Calculated properties

Compound  Symmetry  System  Method  Remark  Result
HZO (HfZrO₄)  Pc  Mg_Hf-Ta_Hf pair, polar orthorhombic phase, Hf and Zr in alternate (001) planes, charge -2, spin 1/2, about C1 symmetry, nucleus: Hf with 7 O at 2.04 to 2.27 Å, 3.8 Å from the atom with the most spin  PBEsol on HSE06 geometries  -  local spin population from Voronoi analysis 0.007 electrons
β-silicon nitride  -  Mg_Si-P_Si pair, charge 0, spin 1/2, about C1 symmetry, nucleus: Si with 4 N at 1.72 to 1.74 Å, 1.74 Å from the atom with the most spin, mean of 2 alike  DD-PBE0 on HSE06 geometries  -  local spin population from Voronoi analysis 0.004 electrons
4H-silicon carbide  P6₃mc  Sc_Si-Ti_Si pair, 4H polytype, charge 0, spin 1/2, on the quasi-cubic site of Si and the quasi-cubic site of Si, about C1 symmetry, nucleus: C with 4 Si at 1.87 to 1.90 Å, 2.8 Å from the atom with the most spin, the higher in isotropic coupling's size of 2 such  r²SCAN on HSE06 geometries  -  local spin population from Voronoi analysis 0.073 electrons
theta-aluminum oxide  -  F_O-Mg_Al pair, charge -1, spin 1/2, on the O site with 3 Al at a mean 1.83 Å and the Al site with 6 O at a mean 1.93 Å, about C1 symmetry, nucleus: F with 2 Al at 1.85 to 1.89 Å and 1 Mg at 2.14 Å, part of the defect, 1.89 Å from the atom with the most spin  PBEsol on HSE06 geometries  this charge is never the stable one  local spin population from Voronoi analysis 0.074 electrons
zircon-type ZrSiO₄  -  F_O-P_Si pair, charge -1, spin 1/2, about C1 symmetry, nucleus: F with 2 Zr at 2.10 to 2.18 Å, 3 O at 2.32 to 2.40 Å and 1 P at 2.40 Å, part of the defect, 2.18 Å from the atom with the most spin  PBEsol on HSE06 geometries  this charge is never the stable one  local spin population from Voronoi analysis 0.051 electrons
hexagonal La2O3  P-3m1  F on O's site next to a vacancy of O, charge -1, spin 1, on the O site with 6 La at a mean 2.73 Å and the O site with 4 La at a mean 2.39 Å, about Cs symmetry, nucleus: La with 6 O at 2.38 to 2.85 Å, 3.68 Å from the atom with the most spin  HSE  -  local spin population from Voronoi analysis 0.105 electrons; atomic p spin population ρp (PAW sphere) 0.004 electrons; d-orbital spin population in the atom's PAW sphere 0.041 electrons; atomic f spin population ρf (PAW sphere) 0.008 electrons
zinc-blende indium(III) phosphide  F-43m  Se_P-Va_P pair, charge +1, spin 1/2, about C1 symmetry, nucleus: In with 4 P at 2.55 to 2.57 Å, 8.4 Å from the atom with the most spin  HSE  this charge is never the stable one  local spin population from Voronoi analysis 0.016 electrons; s-orbital spin population in the atom's PAW sphere 0.005 electrons; atomic p spin population ρp (PAW sphere) 0.010 electrons; d-orbital spin population in the atom's PAW sphere 0.002 electrons
diamond cubic Si  Fd-3m  Sn on Si's site next to interstitial Cu, charge 0, spin 1/2, about C2v symmetry, nucleus: Si with 3 Si at 2.34 to 2.37 Å, 1 Cu at 2.44 Å and 1 Sn at 2.59 Å, 2.44 Å from the atom with the most spin, mean of 2 alike  PBEsol on HSE06 geometries  probably depends on the cell's size  local spin population from Voronoi analysis 0.014 electrons
zircon-type hafnium orthosilicate  -  La_Hf-P_Si pair, charge +1, spin 1/2, about C2v symmetry, nucleus: Si with 4 O at 1.61 to 1.62 Å, 4.18 Å from the atom with the most spin, mean of 2 alike  r²SCAN on HSE06 geometries  not a gapped ground state in this method  local spin population from Voronoi analysis -0.003 electrons
zinc-blende GaAs  F-43m  Pd on Ga's site, charge -1, spin 1, about C3v symmetry, nucleus: As with 4 Ga at 2.44 to 2.45 Å, 6.25 Å from the atom with the most spin, mean of 3 alike  HSE  the ground state is unsure; sensitive to the k-mesh  local spin population from Voronoi analysis 0.013 electrons; s-orbital spin population in the atom's PAW sphere 0.001 electrons; atomic p spin population ρp (PAW sphere) 0.007 electrons
monoclinic ZrO2  P21/c  Ir on Zr's site, charge -2, spin 1/2, about C1 symmetry, nucleus: Ir with 4 O at 1.93 to 2.07 Å and 1 Zr at 2.83 Å, part of the defect and with the most spin  PBEsol on HSE06 geometries  this charge is never the stable one  local spin population from Voronoi analysis 0.753 electrons
magnesia (MgO)  Fm-3m  N_O-Ti_Mg pair, charge 0, spin 1/2, about C4v symmetry, nucleus: Ti with 1 N at 1.89 Å and 5 O at 2.13 to 2.20 Å, part of the defect and with the most spin  HSE  -  local spin population from Voronoi analysis 0.902 electrons; s-orbital spin population in the atom's PAW sphere 0.005 electrons; atomic p spin population ρp (PAW sphere) 0.006 electrons; d-orbital spin population in the atom's PAW sphere 0.868 electrons
cubic yttria  Ia-3  Co_Y center, charge +2, spin 3, on the Y site with 6 O at a mean 2.28 Å, about C1 symmetry, nucleus: Y with 6 O at 2.20 to 2.45 Å, 3.81 Å from the atom with the most spin  DD-PBE0 on HSE06 geometries  a lower, rearranged state exists  local spin population from Voronoi analysis -0.008 electrons
baddeleyite-type hafnia  -  In_Hf-Liᵢ pair, charge +1, spin 1/2, about C1 symmetry, nucleus: Hf with 7 O at 2.07 to 2.19 Å, 2.16 Å from the atom with the most spin  r²SCAN on HSE06 geometries  -  local spin population from Voronoi analysis -0.015 electrons
zinc-blende GaP  -  Tc on the Ga site, charge -1, spin 1/2, about C3v symmetry, nucleus: Tc with 4 P at 2.29 to 2.33 Å, part of the defect and with the most spin  PBEsol on HSE06 geometries  -  local spin population from Voronoi analysis 0.419 electrons
rutile titania  -  Ta_Ti center, charge 0, spin 1/2, about C2v symmetry, nucleus: Ti with 6 O at 1.86 to 2.03 Å, 2.86 Å from the atom with the most spin, the higher in isotropic coupling's size of 2 such  HSE  the defect's images may have set the spin's place  local spin population from Voronoi analysis 0.070 electrons; s-orbital spin population in the atom's PAW sphere 0.001 electrons; d-orbital spin population in the atom's PAW sphere 0.070 electrons